Computed values

ordered Ge0.25Si0.75O2 [No. 5] by DFT-PBEsol → length of lattice vector a 7.114 Å, lattice parameter b 7.108 Å, c-axis length 7.008 Å, mass per unit volume 2.670 g cm⁻³, mean nearest-neighbor separation 1.633 Å, average distance from Ge to its 4 nearest neighbors 1.742 Å
Al2Ga2InSb5 [No. 160], Ge_{Sb} defect (next to 1 Al and 3 Ga), on 1 of 20 sublattice sites by DFT-PBE → length of lattice vector a 4.429 Å, c-axis length 54.63 Å, mean distance between the dopant and its 4 nearest neighbours 2.524 Å, change in cell volume per atom -1.232 %
MoTaC2 [No. 187] by DFT-PBEsol → length of lattice vector a 2.954 Å, c-axis length 5.679 Å
ordered Sb2Te2.5Se0.5 [No. 1], Cl_{Te} defect (site 2 of 5), on 1 of 20 sublattice sites by DFT-PBEsol → length of lattice vector a 4.252 Å, lattice parameter b 7.337 Å, c-axis length 10.17 Å, mean distance between the dopant and its 3 nearest neighbours 2.936 Å, change in cell volume per atom 0.510 %
LiRbS [No. 129], Sb_{S} defect, on 1 of 8 sublattice sites by DFT-PBEsol → length of lattice vector a 4.430 Å, c-axis length 7.385 Å, mean distance between the dopant and its 4 nearest neighbours 2.827 Å, change in cell volume per atom 5.674 %
TlAgSe [No. 62], Sb_{Se} defect, on 1 of 8 sublattice sites by DFT-PBE → length of lattice vector a 8.570 Å, lattice parameter b 4.683 Å, c-axis length 7.702 Å, mean distance between the dopant and its 3 nearest neighbours 2.780 Å, change in cell volume per atom 1.449 %
NaOH [No. 57] by DFT-PBEsol → length of lattice vector a 3.083 Å, lattice parameter b 5.983 Å, c-axis length 6.190 Å
Ge3C [P3m1] by DFT-PBE → length of lattice vector a 3.640 Å, c-axis length 6.184 Å
matlockite-type SrFCl [No. 129], S_{Cl} defect, on 1 of 8 sublattice sites by DFT (r2SCAN) → length of lattice vector a 4.125 Å, c-axis length 7.047 Å, mean distance between the dopant and its 13 nearest neighbours 3.280 Å, change in cell volume per atom 0.792 %
ordered Ti0.5Hf0.5O2 [No. 216], Er_{Hf} defect, on 1 of 4 sublattice sites by DFT-PBEsol → length of lattice vector a 8.706 Å, mean distance between the dopant and its 4 nearest neighbours 2.042 Å, change in cell volume per atom 2.248 %
Bi2CoAlO6 [Pmm2] by rev-vdW-DF2 (remark: not the ground state) → length of lattice vector a 3.682 Å, lattice parameter b 7.380 Å, c-axis length 4.687 Å
rock salt AgCl, Pb_{Ag} defect, on 1 of 16 sublattice sites by DFT (LDA) → length of lattice vector a 5.413 Å, mean distance between the dopant and its 6 nearest neighbours 2.822 Å, change in cell volume per atom 3.361 %
ordered Cd0.5Zn0.5Te [No. 156], Tl_{Cd} defect, on 1 of 9 sublattice sites by DFT-PBEsol → length of lattice vector a 4.433 Å, c-axis length 7.382 Å, mean distance between the dopant and its 4 nearest neighbours 2.949 Å, change in cell volume per atom 1.282 %
TaTi3Si4 [Pmmm], As substituting for Si (site 2 of 2), 6.25% As by DFT-PBE → length of lattice vector a 3.599 Å, lattice parameter b 4.499 Å, c-axis length 7.511 Å, mean distance between the dopant and its 12 nearest neighbours 2.868 Å, change in cell volume per atom 1.248 %
2H-TaS2 [No. 194] by PBE+D3(BJ) → length of lattice vector a 3.301 Å, c-axis length 12.02 Å, mass per unit volume 7.173 g cm⁻³, mean nearest-neighbor separation 2.468 Å, average interlayer spacing 6.011 Å [measured: a = 3.31, c = 12.1 Å (hexagonal, two-layer), density 6.86 g/cm³ (hexagonal)]
YCI, Te_{I} defect in a sheet, on 1 of 8 sublattice sites by DFT-PBE → length of lattice vector a 3.924 Å, lattice parameter b 7.274 Å, thickness d from the bottommost to the topmost atom 6.966 Å, mean distance between the dopant and its 3 nearest neighbours 3.014 Å, relative variation of the area per atom 0.132 %